Computed values

At the RPBE//rev-vdW-DF2 level, H elimination from cyclo[CH$_2$CH$_2$CH$_2$CHCH$_2$CH$_2$CHCH]* on Ir(100) to give cod* + H* (cod: 1,5-cyclooctadiene) shows an intrinsic activation energy of the surface step, from the adsorbed reactant of 0.50 eV.
According to G0W0@r2SCAN + r2SCAN relaxation energies, C at the Zn position in ordered Mg$_{0.25}$Zn$_{0.75}$Se (P$\bar{4}$3m) (atomically ordered alloy) (remark: the host's gap may be too narrow; not converged with the cell's size; not checked against measurements) has a double donor level (+2/+1) above E$_v$ of 1.24 eV, a donor level (+1/0) above E$_v$ of 1.64 eV and an acceptor ionization energy (0/−1) of 2.29 eV.
At the PBEsol on HSE06 geometries level, the Ge-H pair (Ge$_\text{Y}$–H$_\text{i}$) in cubic yttrium oxide (Ia$\bar{3}$) (charge state +1, total spin 1/2, Y site with CN = 6 (avg. Y–O 2.28 Å), point group ≈ C1) (remark: this charge is never the stable one) shows a N↑ − N↓ summed over all Ge atoms of 0.31 electrons, a N↑ − N↓ summed over all H atoms of 0.15 electrons, a N↑ − N↓ summed over all O atoms of 0.51 electrons and a N↑ − N↓ summed over all Y atoms of 0.04 electrons.
According to HSE06 ΔSCF on r2SCAN geometries, an O atom (neighbours Ga at 1.81 Å (which has 4 O), Zn at 1.88 Å (4 O), In at 2.15 Å (5 O); 3.6 Å from the defect) at an O vacancy (charge 0; the missing O was bonded to 2 In and 1 Ga; nearest metals In at 1.7 Å, Ga at 1.8 Å, In at 2.6 Å, Zn at 3.7 Å and Ga at 3.8 Å) in amorphous In-Ga-Zn oxide (In:Ga:Zn = 10:1:1) (remark: not checked against measurements; a learned potential made the glass) has an O 1s chemical shift in binding energy, referenced to the average of all O sites in the defect-free film of 0.30 eV.
At the r2SCAN+rVV10 on r2SCAN geometries level, a single interstitial Ge atom in a-Ta$_3$N$_5$ (average of the lowest-energy sites of the cells) (remark: not checked against measurements; a learned potential made the glass; charge or spin leaves the guest in some cells; a charge between them is left out, as it didn't stay on the guest) shows a transition level (+4/+2) above E$_v$ of 1.22 eV.
At the r2SCAN+rVV10 level, one triplet O2 molecule in glassy As$_2$Se$_3$ (single-cell bottleneck, center-to-nearest-atom distance 2.51 Å in the pristine glass, closest approach 2.64 Å between O and As) (remark: not checked against measurements; a learned potential made the glass; the search can miss sites where the gas takes an electron or reacts; what the saddle joins is unconfirmed; the barrier is only a lower bound for its path) shows a permeation activation energy E$_P$ (maximum along the most favorable pathway through the glass, measured from the free gas) of 0.86 eV, an E$_a$ for diffusion (highest transition state on the easiest route through the glass vs. the most stable site) of 0.98 eV and a ZPVE contribution to the permeation energy barrier of 0.03 eV.
According to r2SCAN+rVV10, the band of the umbrella of CH3 bonded to N (3 modes per cell) at the reacting site after the step SiMe2(NMe2)2 → SiMe2(NMe2)* + NMe2* on bare α-Al2O3(0001) (1.4 nm² cell) (remark: such values missed their lab check in r2SCAN+rVV10; other bonds also changed, which the equation doesn't show; the product may have lower forms) has a harmonic freq. (intensity-weighted avg.) of 1427 cm^-1 and a harmonic frequency with H replaced by D of 1071 cm^-1.
According to ωB97X-D3(BJ), the reactant complex of the gas-phase abstraction Ir(MeCp)(chd) + F → Ir(cyclo[C(CH2)CHCHCHCH])(chd) + HF (doublet; chd: 1,3-cyclohexadiene) has a C–H distance (bond broken in the reaction) of 1.10 Å, a Mayer bond order (MBO) of the C–H bond cleaved during the reaction of 0.95, a F–H separation for the bond created by the reaction of 2.67 Å and a MBO of the F–H bond that forms in the reaction of 0.00.